Crystal & Space group & Case & Theory & Result & lab value \\
\hline
Ti3O3N2 & Cmcm & - & DFT-r2SCAN & rigidity modulus 92 GPa; E 238 GPa & - \\
Mg3Co6IrZnP6 & R-3m & (0001) surface & RPBE & E_ads(O) from RPBE 0.11 eV; RPBE adsorption energy of CO -1.49 eV; ΔE_O* − ΔE_CO* from RPBE 1.59 eV & - \\
CaYSi2Te6 (-111) & P-1 & - & r2SCAN+rVV10 & WF 5.57 eV & - \\
MgCoO2 & P4/m & - & r2SCAN+U & rigidity modulus 105 GPa; E 264 GPa & - \\
MnTaN2 & Cmcm & - & DFT-r2SCAN & enthalpy of formation -0.93 eV per atom & - \\
Mg4CdV3F16 & Imm2 & - & r2SCAN+U & cell volume per atom 12.0 Å^3/atom & - \\
ordered Mg0.2Zn0.8O & I-4 & - & DFT-HSE06 & computed VBM–CBM gap 2.91 eV & Mg0.2Zn0.8O (alloy, wurtzite, P63mc): optical gap 3.75 eV (film, 300 K, nominal composition, Mg fraction 0.1725 by EDX, Tauc plot of absorption) \\
L10 PtZn (101) & - & - & DFT-r2SCAN & hydrogen adsorption energy calculated with the r²SCAN functional -0.46 eV; sulfur adsorption energy calculated with the r²SCAN functional -1.02 eV; difference in adsorption energies (H minus S) at the r²SCAN level 0.56 eV & - \\